Crystal, System, Method, Remark, "VBM relative to wurtzite, aligned at the anions [eV]", "ΔCBM vs. wurtzite, anion alignment [eV]"
ZB GaN containing 4.17% lithium and 8.33% hafnium (cation basis), "zero stress, one Ga42Hf4Li2N48 special quasirandom structure (SQS)", HSE06 on r2SCAN+rVV10 geometries, not checked against measurements, 0.08, -0.25
"sodium and aluminum co-doped ZnO, rocksalt phase, at 4.17% and 4.17% of the cation sites, respectively", "zero stress, one Zn44Na2Al2O48 special quasirandom structure (SQS)", HSE06 on r2SCAN+rVV10 geometries, not checked against measurements, 0.03, 0.28
zinc blende ZnO doped with 8.33% Mn on the cation sites, "zero stress, one Zn44Mn4O48 special quasirandom structure (SQS)", HSE06 on r2SCAN+rVV10 geometries, not checked against measurements, 0.15, -0.11
sphalerite-type Al0.67Sc0.33N with As on 2.08% of the anion positions, "zero stress, one Al32Sc16N47As special quasirandom structure (SQS)", HSE06 on r2SCAN+rVV10 geometries, not checked against measurements, -0.03, -0.65
NaCl-type Al0.67Sc0.33N with hafnium substituting for 8.33% of the cations and carbon for 8.33% of the anions, "zero stress, one Al28Sc16Hf4C4N44 special quasirandom structure (SQS)", HSE06 on r2SCAN+rVV10 geometries, not checked against measurements, 0.45, -1.19
rock salt AlN with Ga on 16.7% of the cation sites and Gd on 16.7% of the cation sites, "stress-free, one quasi-random Al32Ga8Gd8N48 cell", HSE06 on r2SCAN+rVV10 geometries, not checked against measurements; 4f levels left out, 0.50, -0.02
zinc blende BeO doped with 8.33% Zn on the cation sites, "zero stress, one Be44Zn4O48 special quasirandom structure (SQS)", HSE06 on r2SCAN+rVV10 geometries, not checked against measurements, 0.07, -0.33
zinc-blende AlN co-doped with 4.17% Zn on the cation sublattice and 4.17% O on the anion sublattice, "zero stress, one Al46Zn2N46O2 special quasirandom structure (SQS)", HSE06 on r2SCAN+rVV10 geometries, not checked against measurements, 0.00, -0.96
ZB GaN containing 4.17% strontium and 4.17% silicon (cation basis), "zero stress, one Ga44Sr2Si2N48 special quasirandom structure (SQS)", HSE06 on r2SCAN+rVV10 geometries, not checked against measurements, 0.49, -0.17
zinc blende ZnO with Se on 4.17% of the anion sites, "stress-free, Zn48O46Se2 cell", HSE06 on r2SCAN+rVV10 geometries, not checked against measurements, 0.01, -0.14
"(Sr, Ti) co-doped layered hexagonal AlN with 12.5% Sr and 12.5% Ti on the cation sites, layers held flat", "zero stress, one Al36Sr6Ti6N48 special quasirandom structure (SQS)", HSE06 on r2SCAN+rVV10 geometries, not checked against measurements, -0.36, 0.14
ZB AlN containing 25% strontium and 25% germanium (cation basis), "zero stress, one Al24Sr12Ge12N48 special quasirandom structure (SQS)", HSE06 on r2SCAN+rVV10 geometries, not checked against measurements, 0.19, -0.13
rock salt AlN with Sr on 4.17% of the cation sites and Si on 4.17% of the cation sites, "stress-free, one quasi-random Al44Sr2Si2N48 cell", HSE06 on r2SCAN+rVV10 geometries, not checked against measurements, 0.41, 0.59
ZB AlN containing 12.5% magnesium and 12.5% zirconium (cation basis), "zero stress, one Al36Mg6Zr6N48 special quasirandom structure (SQS)", HSE06 on r2SCAN+rVV10 geometries, not checked against measurements, -0.20, -0.18
"(Be, Hf) co-doped layered hexagonal AlN with 12.5% Be and 12.5% Hf on the cation sites, layers held flat", "zero stress, one Al36Be6Hf6N48 special quasirandom structure (SQS)", HSE06 on r2SCAN+rVV10 geometries, not checked against measurements, 1.22, 0.21
"magnesium and tungsten co-doped AlN, rocksalt phase, at 12.5% and 4.17% of the cation sites, respectively", "zero stress, one Al40Mg6W2N48 special quasirandom structure (SQS)", HSE06 on r2SCAN+rVV10 geometries, not checked against measurements, 0.18, -0.28